{"compound": "the gas-phase silylation ZnCl2 + SiH2Cl2 → Zn(SiHCl2)Cl + HCl", "method": "ωB97X-D3(BJ)", "activation entropy at 298 K and 1 bar (from separated reactants, singlet path) [J/(mol K)]": -127.5, "zero-point contribution to the activation enthalpy (from separated reactants, singlet path) [kJ/mol]": -7.9}
{"compound": "3C-SiC", "space_group": "F-43m", "system": "Fe on Si's site, neutral, 1e20 defects/cm³", "method": "PBEsol (partly with r²SCAN force constants) + T-matrix and Boltzmann transport", "remark": "the same calculation in r2SCAN missed its lab check; may not be converged in the phonon mesh; from a small supercell, whose images affect the defect strongly", "lattice thermal conductivity at 200 K [W/(m K)]": 417, "lattice thermal conductivity at 400 K [W/(m K)]": 198, "lattice thermal conductivity at 600 K [W/(m K)]": 135}
{"compound": "AlN(10-10), with one F on each top Al and one H on each top N, after adsorbing 6.5 HF per nm²", "system": "in-plane supercell area: 0.93 nm2", "method": "r²SCAN+rVV10", "remark": "a rebuilt layer, which a real surface needn't reach", "mean Bader charge before the modification (surface Al bonded to 1 F of the added atoms) [e]": 2.51, "mean Bader charge after the modification (surface Al bonded to 1 F of the added atoms) [e]": 2.54, "mean length of the intact back bonds to N before the modification (surface Al bonded to 1 F of the added atoms) [Å]": 1.885, "mean length of the intact back bonds to N after the modification (surface Al bonded to 1 F of the added atoms) [Å]": 1.884}
{"compound": "N_O in amorphous In-Ga-Zn-O (In:Ga:Zn = 3:2:1)", "system": "original local environment of the O site: 1 Ga at 1.87 Å, 2 Zn at 2.04 and 2.09 Å, 1 In at 2.10 Å", "method": "DD-PBE0", "remark": "a learned potential made the glass; not checked against measurements, and a related check on crystals missed; a single hole may be bound too weakly; one site in one model; includes a lasting rearrangement of the glass", "transition level below conduction band (+1/0) [eV]": 1.43, "transition level above valence band (+1/0) [eV]": 1.96}
{"compound": "CCHCHCCCO/Ir(211) adsorption system", "method": "rev-vdW-DF2", "remark": "this method missed its lab check", "formation energy (against CH4(g), H2O(g) and H2(g)) [eV]": 6.71}
{"compound": "an O vacancy near the interface of amorphous Al2O3 on bixbyite In2O3(001)", "system": "0.1 Å into the amorphous Al2O3 from interface 1, at a site bonded to 2 Al + 2 In", "method": "HISS", "remark": "one site in one model; a nearby site is lower; a lower state of another sort isn't counted; includes a wider rearrangement of the stack; not converged with the cell's size; a lower structure may be missing; the same calculation in HSE06 missed its lab check", "transition level above valence band of bixbyite In2O3 (+2/0) [eV]": 3.20}
{"compound": "CH3N(CH2)NH2/W(110) adsorption system", "method": "rev-vdW-DF2", "net Bader charge on the adsorbate [e]": -0.46, "work function change on adsorption (one adsorbate per 1.14 nm²) [eV]": -1.29, "highest harmonic wavenumber of the adsorbate [cm-1]": 3327}
{"compound": "a shorted capacitor of polar (Pca21) Hf0.5Zr0.5O2 (001) between Ti-ended TiN(111) electrodes", "system": "8 cation planes thick, ordered alloy, rock-salt TiN strained to fit the film, abrupt single-domain model, polarization counted from cubic fluorite, with 1 O removed for each outermost cation at its top interface, polarized away from the top interface", "method": "spin-polarized r²SCAN+rVV10 on geometries relaxed without spin", "remark": "not checked against measurements; an energy is sensitive to spin; the film became distorted at an interface; the reference film became distorted at an interface; includes any change in the interface's reconstruction", "energy change from the stoichiometric interface (relative to O2 at 0 K, uncorrected) [eV per O removed]": 5.70}
{"compound": "gas-phase reaction SiCl3(CH2CH2CH3) + Si(O)(OSiH3)3 → SiCl3(CH2CHCH3) + Si(OH)(OSiH3)3", "system": "second reactant: a molecular model of a non-bridging oxygen, which is an Si-O radical; surface modeled: silica", "method": "ωB97M-V//ωB97X-D3(BJ)", "Eckart tunneling factor at the highest transition state (100 °C)": 1, "Eckart tunneling factor at the highest transition state (200 °C)": 1, "Eckart tunneling factor at the highest transition state (300 °C)": 1, "Eckart tunneling factor at the highest transition state (400 °C)": 1}
{"compound": "interstitial S at the asymmetric 70° grain boundary (10 -6 -4 1)/(8 -6 -2 -9) in hcp Ru", "system": "site ranked 55 of 76 from the most stable by a learned potential, 0.99 solute atoms per nm²", "method": "r2SCAN", "remark": "not checked against measurements", "segregation energy from its most stable site in bulk Ru (negative if bound) [eV]": -1.11}
{"compound": "gas-phase dissociation NiCl2(thf)⁻ → NiCl2⁻ + THF", "system": "thf: tetrahydrofuran", "method": "ωB97M-V//ωB97X-D3(BJ)", "remark": "not checked against measurements", "dissociation energy at 0 K [eV]": 0.17}
{"compound": "Si(111) terminated with one F per outermost Si atom", "system": "etch step (*Si)2SiF2 + H(g) → (*Si)SiHF2 + *Si• (H• breaking the Si-Si back bond; once the site has reacted with 1 F2), in-plane supercell area: 1.15 nm2", "method": "r²SCAN+rVV10", "remark": "not checked against measurements; an adsorbed atom starts beneath the surface", "reaction energy (from the separated reactants to the product) [eV]": -1.56}